First-principles data

- beta-silicon nitride, ε_biax = +0.5% in the (0001) plane: GGA-PBE energy relative to the unstrained structure 0.924 meV per atom, average in-plane stress (tensile positive) 2.758 GPa
- WMoIrPt (Pmm2), +1% uniaxial strain along [001]: MACE-MPA-0 (machine-learned potential) energy relative to the unstrained structure 2.165 meV per atom, σ (uniaxial, tension positive) 4.543 GPa